HSE06 predicts that ZnIn2Se2S2 (Cmm2) has an E_f of -0.74 eV atom⁻¹.